Computed values

wurtzite GaN, pair made of a Zn substitutional on Ga and a Fe substitutional on Ga (Zn_Ga–Fe_Ga), charge -1, spin 5/2, about Cs symmetry, nucleus: Ga with 4 N at 1.94 to 1.95 Å, 3.19 Å from the atom with the most spin, mean of 2 alike, the lower in isotropic coupling's size of 2 such / PBEsol on HSE06 geometries (remark: the isotropic part lacks core polarization) / A_iso(⁶⁹Ga) 9.69 MHz / Ga-69 dipolar hyperfine constant A_dip (A∥ = A_iso + 2A_dip) 1.05 MHz